First-principles data

crystal	case	functional	remark	core-level Cl 2p3/2 binding-energy shift (relative to Cl bonded to Si in gaseous SiCl2, after adding the adsorbate-free surface's work function) [eV]
pristine Ru(0001)	Cl atom (bonded to Si, and to Ru of the surface) of intact adsorbed SiCl2, θ = 0.99 nm⁻²	RPBE ΔSCF on r2SCAN+rVV10 geometries	not checked against measurements; at best metastable, as a reacted form is lower	-2.43